First-principles data

According to r²SCAN, CuAlP2Se6 (R3) has a density of 4.29 g/cm^3, a ΔE vs. competing phases of -6 meV/atom and a cohesive energy E<sub>c</sub> of 3.31 eV per atom.
According to r2SCAN+U, Ba4 Cr1 Ni3 O28 P8 (#1) has a density of 4.09 g/cm^3 and a ΔE vs. competing phases of 81 meV/atom.
At the r2SCAN+rVV10 level, Cs1 Sb1 Sr1 (#129) shows a density of 4.02 g/cm^3, a ΔE vs. competing phases of -48 meV/atom and a cohesive energy E<sub>c</sub> of 2.84 eV per atom.
According to r2SCAN+D4, Pt1 Te5 (#164) has a density of 7.95 g/cm^3, a ΔE vs. competing phases of 63 meV/atom and an electronic DOS g(E<sub>F</sub>) of 0.20 per eV per atom.